Computed values

When the 12 Ga atoms in amorphous Ga-Zn oxide (Ga:Zn = 1:5) (defect-free, quenched sample 3) is calculated with r2SCAN with semicore states (remark: such values missed their lab check; a learned potential made the glass), the average magnitude of the ⁷¹Ga quadrupole coupling constant C_Q over all Ga atoms is 15.6 MHz and the site-averaged magnitude of the ⁷¹Ga NMR quadrupolar coupling C_Q (11 sites with 4 O in the first coordination shell) is 16.2 MHz.

When non-crystalline In-Ga oxide of metal composition In:Ga = 3:1 (free of defects) is calculated with r2SCAN with semicore states (remark: such values missed their lab check; a learned potential made the glass), the gallium-71 mean absolute C_Q (max of 8 quenched samples) is 19.7 MHz and the 1σ scatter of the mean quadrupole coupling constant magnitude C_Q of ⁷¹Ga over 8 quenched samples is 1.4 MHz.